Computed values

According to r2SCAN on HSE06 geometries, P on Si's site next to a vacancy of Si in zinc-blende SiGe in F-43m (an ordered alloy, charge 0, spin 1/2, about C1 symmetry, nucleus: Ge with 3 Si at 2.40 to 2.41 Å, with the most spin) (remark: the ground state is unsure; the isotropic part lacks core polarization) has an isotropic ⁷³Ge hyperfine constant of -167 MHz and an anisotropic ⁷³Ge hyperfine coupling constant b (A∥ = a + 2b) of -18.3 MHz.
According to DD-PBE0 on HSE06 geometries, V(Ge)-F(i) in diamond-cubic germanium (at the measured lattice, charge -2, spin 1/2, about C1 symmetry, nucleus: Ge with 3 Ge at 2.47 to 2.54 Å and 1 F at 2.75 Å, 3.24 Å from the atom with the most spin) (remark: probably depends on the cell's size; sensitive to the k-mesh; the isotropic part lacks core polarization) has an isotropic ⁷³Ge hyperfine constant of -159 MHz and an anisotropic ⁷³Ge hyperfine coupling constant b (A∥ = a + 2b) of -4.53 MHz.